Ti substituting for Cu at the (211) twin boundary in θ-CuAl2 (substituting on the most compressed Cu site, one solute atom per 0.74 nm²) was studied in r²SCAN (remark: not checked against measurements; a lower, rearranged form isn't counted), where its energy change on moving the solute from a substitutional site in bulk CuAl$_{2}$ to the segregation site equals -0.32 eV.